Simulation summary

Crystal  Case  Method  Remark  Shortest F-Y bond length between adsorbate and surface [Å]  Shortest W-O bond length between adsorbate and surface [Å]  Largest W-F bond length change upon adsorption [Å]
WF$_6$ adsorbed on hydroxylated bixbyite Y$_2$O$_3$(111) with 3.1 × 10¹⁴ bridging OH per cm²  adsorbed as the whole molecule, 0.52 per square nanometre  r2SCAN+rVV10  a bond of the surface opens  2.37  1.74  0.255